DFT results

Formula; System; Theory; Remark; Result
clean (10-10) surface of GaN; "reaction SiH4(g) → SiH3* + H* (dissociative adsorption; SiH3 goes to the N atom and H to the Ga atom) at two top atoms that face each other across a trough (bare Ga and bare N), cell cross-section 1.32 nm² parallel to the surface"; HSE06-D3(BJ)//r²SCAN+rVV10; not checked against measurements; "energy of adsorption before reaction, with negative values for bound states -0.57 eV; overall reaction energy, from the separated reactants to the product -2.00 eV"
α-cristobalite SiO2(101) with 4.9 single silanols per nm²; "reaction O-AlEt2* + H2 → O-AlHEt* + C2H6 (co-reactant's ligand exchange; following O-H* + AlEt3 → O-AlEt2* + C2H6; the grafted Al is bonded to one O and one OH of the surface), 1.63 nm² cell"; rev-vdW-DF2//r²SCAN+rVV10; not checked against measurements; "energy change on reactant adsorption (adsorbed minus separated) -0.08 eV; ΔE from infinitely separated reactants to infinitely separated products -0.22 eV; E_rxn at the preferred site among those considered (non-interacting reactants to non-interacting products) -0.39 eV; relative energy of the adsorbed product state before desorption (separated reactants = 0) 0.14 eV"
Ge(111), with one H on each top Ge atom; etch step (*Ge)GeBr3 + HCl(g) → *GeH + GeBr3Cl(g) (HCl breaking the last Ge-Ge back bond), 1.25 nm² cell; RPBE//r²SCAN+rVV10; not checked against measurements; "energy change on adsorption of the intact reactant (negative if bound) 0.06 eV; relative energy of the separated products (separated reactants = 0) -0.16 eV; relative energy of the adsorbed product state (separated reactants = 0) 0.03 eV; energy required to desorb the volatile reaction product -0.19 eV"
β-Si3N4(0001) with NH2 at 6.0 × 10¹⁴ cm⁻² and NH at 6.0 × 10¹⁴ cm⁻²; reaction N-H* + SiHMe(OEt)2 → N-SiHMe(OEt)* + EtOH (first ligand exchange), calculated in a cell of 1.50 square nanometers; HSE06-D3(BJ)//r²SCAN+rVV10 with a ωB97M-V cluster correction; not checked against measurements; "energy change on reactant adsorption (adsorbed minus separated) -0.74 eV; ΔE from infinitely separated reactants to infinitely separated products -0.03 eV; relative energy of the adsorbed product state before desorption (separated reactants = 0) -0.18 eV; energy cost of releasing the product molecule from the surface into the gas phase 0.16 eV"
Si0.5Ge0.5(100)(2×1) with two Cl per dimer (one on each atom); "etch step H(g) → H (on the site's neighbour Ge), with the surface's Si-Ge parted (the first reaction of H• near the Si-Ge back bond of (*Ge)2SiCl2; once the site has reacted with 1 Cl2), near the site: one Ge that starts bonded to Si at 2.37, Si at 2.39, Si at 2.42 and Ge at 2.47 Å, 1.22 nm² cell"; HSE06-D3(BJ)//r²SCAN+rVV10; "not checked against measurements; includes the strain of a crowded layer; one random arrangement of the alloy"; "energy change on adsorption of the intact reactant (negative if bound) -0.02 eV; energy of the product state with respect to the non-interacting reactants -1.02 eV"
Si(100)-(2×1), with one H on each dimer atom; reaction Si-H* + AlEt3 → Si-Et* + AlHEt2 (ligand's swap with surface hydrogen), 1.18 nm² cell; HSE06-D3(BJ)//r²SCAN+rVV10 with a ωB97M-V cluster correction; not checked against measurements; "energy change on reactant adsorption (adsorbed minus separated) -0.74 eV; ΔE from infinitely separated reactants to infinitely separated products -0.14 eV; relative energy of the adsorbed product state before desorption (separated reactants = 0) -0.78 eV; energy cost of releasing the product molecule from the surface into the gas phase 0.64 eV"
bare monoclinic HfO2(-111); ligand transfer O* + GeF4 → O-GeF3* + F*, which hands F to a top Hf atom (originally bonded to 6 O), 1.31 nm² cell; r²SCAN+rVV10; not checked against measurements; "energy of adsorption before the reaction step (negative if bound) -2.90 eV; reaction energy ΔEr from the isolated reactants to the product -2.74 eV"